ordered AlSb0.5As0.5 (P-4m2, No. 115), Se substituting for Sb, an ordered alloy, with the pure elements as reservoirs by DFT-HSE06 (remark: not checked against measurements) → defect formation energy at mid-gap -0.99 eV, lowest-formation-energy charge state at midgap 1 e, formation energy in the +1 charge state with the Fermi level at the valence band maximum -1.66 eV
a 3-atom Mn cluster on Si(111), with one H on each top Si atom, lowest form found, including any reaction with the surface by r2SCAN+rVV10 (remark: this method missed its lab check; an atom lies within the surface; includes the cost of raising sunken adatoms to the surface; it reacts with the surface, and a lower structure may well be missing; its magnetic state differs between methods) → cluster binding energy per atom vs. separated adatoms on the surface (positive = bound) 0.39 eV
amorphous indium gallium oxide with an atomic In:Ga ratio of 1:5, O atom (bonded to 1 In and 2 Ga; 3.65 Å from the defect) at an O vacancy holding one H (charge -1; as H on metal; the missing O was bonded to 3 Ga; nearest metals Ga at 2.0 Å, Ga at 2.2 Å, Ga at 2.2 Å, Ga at 3.4 Å and In at 3.5 Å) by HSE06 on r2SCAN geometries (remark: such values missed their lab check; a learned potential made the glass; it may ionize in a larger cell; metals trap two of the electrons, and in HSE06 such forms are almost never as stable as charge +1) → NQCC C_Q for ¹⁷O 5.81 MHz
Ni(100) (FM state) with F on one Ni site 1.7 Å deep by rev-vdW-DF2 (remark: this method missed its lab check on pure metals; metastable, as the impurity lies over 1 eV lower away from the site) → substitutional defect formation energy E_f (F source: gaseous HF − ½ H2, Ni sink: ferromagnetic solid Ni) 3.02 eV, segregation energy E_seg with respect to the same type of site at a depth of 5.2 Å (negative if this site is favoured) 0.05 eV
cubic scandium(III) oxide (Ia-3, No. 206), defect pair of F substituting for O and F substituting for O, in its lowest form at each charge by DFT-HSE06 (remark: the pair may not be bound; not checked against measurements) → ΔV_rel (q = +2, E_F = E_V) 3.3 Å3, defect relaxation volume in charge state +2 at E_F = E_CBM 5.9 Å3, minimum dE_f/dε over defect orientations for biaxial tensile strain in the (001) plane, q = +2, E_F at the VBM -51 meV/%, biaxial strain coefficient of the defect formation energy ((001) plane, tensile positive), highest value over all orientations, charge state +2, Fermi energy at the valence-band edge -34 meV/%, rate of change of the formation energy with uniaxial-stress tensile strain along [110], q = +2, Fermi energy at the valence band edge, lowest value over orientations -28 meV/%, formation energy change per unit tensile strain under [110] uniaxial stress, highest value over orientations, q = +2, E_F at the valence band maximum -4 meV/%
(2×1) Ge(100) with H on every dimer atom, one each, etch step I(g) → I (on its neighbour Ge), with the surface's Ge-Ge (the named bond) parted, and Ge-H formed (the first reaction of I• near the Ge-Ge dimer bond of (*Ge)2(*GeH)GeI), 1.28 nm² cell by transition-state theory on RPBE//r2SCAN+rVV10 (remark: r2SCAN+rVV10 missed its lab check on barriers; a barrierless path may exist; another bond may react more easily; semilocal DFT tends to lower or remove radicals' barriers) → log10 of the kinetic constant in s⁻¹ for the adsorbed molecule passing over the barrier at 25 °C 8.8, log10 of the kinetic constant in s⁻¹ for the adsorbed molecule passing over the barrier at 250 °C 10.4, log10 of the kinetic constant in s⁻¹ for the adsorbed molecule passing over the barrier at 600 °C 11.3
(0001) surface of β-Si3N4 covered with 6.0 F/nm² and 6.0 NH/nm², ligand transfer F* + SiCl2(CH3)2 → Cl* + SiFCl(CH3)2, which hands Cl to a top Si atom (originally bonded to 3 N and 1 F), 1.50 nm² cell by transition-state theory on ωB97M-V//r2SCAN+rVV10 with a CCSD(T) cluster correction (remark: r2SCAN+rVV10 missed its lab check on barriers) → log10 of the pseudo-first-order rate constant in s⁻¹ per free site, from the gas at 1 Torr and 150 °C -23.4, log10 of the pseudo-first-order rate constant in s⁻¹ per free site, from the gas at 1 Torr and 250 °C -18.9, log10 of the pseudo-first-order rate constant in s⁻¹ per free site, from the gas at 1 Torr and 350 °C -15.8, log10 of the kinetic constant in s⁻¹ for the adsorbed molecule passing over the barrier at 150 °C -16.3, log10 of the kinetic constant in s⁻¹ for the adsorbed molecule passing over the barrier at 250 °C -11.0, log10 of the kinetic constant in s⁻¹ for the adsorbed molecule passing over the barrier at 350 °C -7.4
SrTiO3 (Pm-3m), (111) surface, cubic perovskite structure, 15.8 Å slab, relaxed in the 1×1 cell, a cut that shares one atomic plane's atoms between the two sides, with O outermost on one side and Sr and O on the other by DFT-r2SCAN (remark: in r2SCAN the structure is unstable, or nearly so, even before it's strained; may depend on the slab's thickness; may be a surface state) → vacuum-referenced binding energy of the highest occupied state at the O-terminated face 7.35 eV, ionization potential of the side terminated by Sr and O 5.22 eV